Calculated properties

When orthorhombic GeAsSe(001) covered by tetragonal InBi(001) is calculated with r2SCAN+rVV10 (remark: this method failed a lab check: work of separation), the work of separation is 0.29 J/m².
We ran r2SCAN+rVV10 with HSE06 band edges on cubic CsPbBr3(100) contacted by cubic CoSi(100) (remark: this method failed a lab check: a barrier's change between two metals on one substrate) and found that its hole barrier is 0.87 eV.
We ran r2SCAN+rVV10 on orthorhombic SrRuO3(100) covered by orthorhombic YScO3(001) (remark: an idealized interface; this method failed its lab check) and found that its inverse interface capacitance with relaxed ions is 0.9 m²/F and its added equivalent oxide thickness with relaxed ions is 0.3 Å.
When Mo(110) on La2SiO5(−101) (X1 oxyorthosilicate type) is calculated with r2SCAN+rVV10 (remark: this method failed a lab check: a work of adhesion's change between two substrates), the work of separation is 1.31 J/m², the work of adhesion (at most twice the metal's surface energy) is 1.31 J/m² and the contact angle is 128 degrees.
When the BaTi0.75Sn0.25O3/SrTi0.25Sn0.75O3 heterojunction grown on BaTi0.75Sn0.25O3(001) is calculated with a dielectric-dependent hybrid + SOC, the hole barrier from the first layer into the second is 0.361 eV, the computed first layer's gap is 3.471 eV and the computed second layer's gap is 5.087 eV.
When the In3Mn/SiO2 interface is calculated with r2SCAN with HSE06 band edges (remark: a learned potential made the glass; doubtful), the hole barrier is 5.209 eV.
When Tm on In2AsP(110) is calculated with r2SCAN with HSE06 band edges (remark: this method failed a lab check: a barrier's change between two contacts on one III–V crystal; this method failed a lab check: a barrier's change between two nitrides or other such compounds on Si or Ge; 4f levels left out), the electron barrier is -0.30 eV and the hole barrier is 1.05 eV.
When the TiO2(100) (P4_2/mnm)/monoclinic Ga2O3(100) heterojunction is calculated with r2SCAN+rVV10 with HSE06 band edges, the valence offset (film less substrate) is 0.26 eV and the conduction offset (film less substrate) is -0.53 eV.
We ran r2SCAN+rVV10 with HSE06 band edges on monolayer GaS on Mo(110) (remark: this method failed a lab check: a barrier's change between two contacts, against spectra) and found that its electron barrier is 0.849 eV and its hole barrier is 2.426 eV.
When Se substituting for Si at the NiSi(212)/Si(001) interface (1.69×10¹⁴ per cm²) is calculated with DFT (r2SCAN) (remark: the contact is strongly strained; an idealized interface; this method failed its lab check), the energy relative to the main interface site (in place of Si, in the interior of Si) is 1.42 eV, the energy relative to the main interface site (in place of Si, in the seventh atomic layer of Si) is 1.33 eV, the energy relative to the main interface site (in place of Si, in the third atomic layer of Si) is 0.32 eV, the energy relative to the main interface site (in place of Si, in the second atomic layer of Si) is 0.15 eV, the energy relative to the main interface site (in place of Si, in the first atomic layer of Si) is 0.00 eV and the energy relative to the main interface site (in place of Si, in the interior of NiSi) is 1.32 eV.
We ran DFT (r2SCAN) on CrTi on amorphous Al2O3 (remark: a learned potential made the glass) and found that its work function of the parted electrode is 3.568 eV and its unrelaxed work of separation is 3.877 J/m².
We ran r2SCAN+rVV10 with HSE06 band edges on the rhombohedral KTbS2(0001)/cubic ZrO2(111) heterojunction (remark: 4f levels left out) and found that its valence offset (film less substrate) is 4.41 eV and its conduction offset (film less substrate) is 2.55 eV.
We ran r2SCAN+rVV10 with dielectric-dependent hybrid r2SCAN band edges on the cubic GaAs(110)/tetragonal AlGaAs2(112) [zincblende (110)] heterojunction, coincidence cell 2 (remark: not checked against measurements) and found that its valence offset (film less substrate) is 0.30 eV and its conduction offset (film less substrate) is -0.21 eV. In experiments on the interface of GaAs with Ga0.5Al0.5As, the valence band offset is 210 meV, or 0.21 eV (in size, deduced from two-dimensional hole gas at modulation-doped heterojunction).
We ran r2SCAN+rVV10 on rhombohedral Sb(0001) covered by hexagonal NiAs(10-10) and found that its work of separation is 0.67 J/m², its shortest distance across is 2.74 Å and its contact potential is 0.78 eV.
When Cd on Ga2AsP(110) is calculated with r2SCAN with HSE06 band edges (remark: this method failed a lab check: a barrier's change between two contacts on one III–V crystal; this method failed a lab check: a barrier's change between two nitrides or other such compounds on Si or Ge), the electron barrier is 1.24 eV and the hole barrier is 0.57 eV.
We ran r2SCAN+rVV10 with HSE06 band edges on the cubic CdSe(100)/cubic InP(100) heterojunction, coincidence cell 2 and found that its valence offset (film less substrate) is -0.12 eV.
We ran r2SCAN+rVV10 with HSE06 band edges on the cubic SrF2(110)/cubic Ca2Nb2O7(110) heterojunction and found that its valence offset (film less substrate) is -3.79 eV and its conduction offset (film less substrate) is 2.36 eV.
We ran r2SCAN+rVV10 with HSE06 band edges on the GaSe(0001) (P6_3/mmc)/cubic SrSe(100) heterojunction and found that its valence offset (film less substrate) is -0.42 eV and its conduction offset (film less substrate) is -1.56 eV.
We ran DFT (r2SCAN) on the crystalline Nb3TaC4/ZrO2 interface, with 2 interfacial O atoms per nm² (remark: a learned potential made the glass; this method failed its lab check) and found that its effective work function is 4.556 eV.
When the In0.8125Al0.1875As0.5625P0.4375/InP heterojunction grown on InP(001) is calculated with HSE06 + SOC, the electron barrier from the first layer into the second is 0.005 eV, the hole barrier from the first layer into the second is 0.193 eV, the computed first layer's gap is 1.186 eV and the computed second layer's gap is 1.384 eV.
When Sr(111) on Li2O(110) (antifluorite type) is calculated with r2SCAN+rVV10 with HSE06 band edges, the electron barrier is 2.21 eV.
When cubic ZnSe(100) covered by cubic PrMg2(100) is calculated with r2SCAN+rVV10 (remark: this method failed a lab check: work of separation), the work of separation is 1.60 J/m².
When the 4H-SiC/Ta0.9Al0.1O2.06N0.23 interface is calculated with r2SCAN with hybrid band edges (remark: a learned potential made the glass; this method failed a lab check: barrier for electrons), the electron barrier is 0.055 eV.
We ran r2SCAN+rVV10 on cubic PbS(100) covered by cubic HfO2(111) and found that its work of separation is 0.52 J/m², its shortest distance across is 2.60 Å and its interface dipole is 0.78 eV.